Q: What does r2SCAN meta-GGA give for the (10-10) surface of Nb2PtGa3 [P6_3/mmc] (13.4 Å thick layer)?
A: The surface energy σ is 1.72 J/m^2.

Q: What does HSE12s give for the (100) surface of V2MoB4 [Immm] (6.0 Å thick layer) (remark: doubtful: it includes the strain energy of another functional's geometry)?
A: The surface energy σ is 3.82 J/m^2.

Task: estimate the DFT-LDA result for the (10-10) surface of MnAl6Si2 [P-62m] (17.7 Å thick layer) (remark: doubtful: it includes the strain energy of another functional's geometry).
Answer: surface energy σ 1.11 J/m^2

Task: estimate the PET-OMat-S (machine-learned potential) result for the (101) surface of Ti3Ru2Au [P4/mmm] (11.6 Å thick layer).
Answer: surface energy σ 2.11 J/m^2

Task: estimate the PET-MAD-S 1.6 (machine-learned potential) result for the (010) surface of FrRbCu2Te2 [Cm] (6.5 Å thick layer).
Answer: surface energy σ 0.31 J/m^2

Q: What does PET-OMat-S (machine-learned potential) give for the (110) surface of V2FeGa [Ama2] (9.3 Å thick layer)?
A: The surface energy σ is 2.22 J/m^2.

Q: What does MACE-MPA-0 (machine-learned potential) give for the (100) surface of Sc2SnO2 [I4/mmm] (7.1 Å thick layer)?
A: The surface energy σ is 0.67 J/m^2.

Q: What does optPBE-vdW give for the (110) surface of CuIn3 [P2_1/m] (10.6 Å thick layer) (remark: doubtful: it includes the strain energy of another functional's geometry)?
A: The surface energy σ is 0.55 J/m^2.